Simulation summary

[PBEsol ΔSCF on r2SCAN+rVV10 geometries] Si(100)-(2×1) with the dangling bond of every dimer atom saturated by one Cl, surface Si atom (bonded to 3 Si, and to N of the adsorbate; 1.8 Å below the adsorbate-free surface's top heavy atom; one of 2 alike) beside reacted Sn(NMe2)4 (split into C4H12Cl2N2Sn (with Cl2 from the slab, with no bond to the surface) and 2 × C2H6N (on Si)), coverage 0.85 per nm² (remark: its lab check passed, but had no case like this; other products may be lower): Si 2p3/2 BE (vs. E_vac of the adsorbate-free surface, one-point calibration to experiment) = 105.44 eV, EB(Si 2p3/2) − EB(substrate Si 2p3/2) = 0.44 eV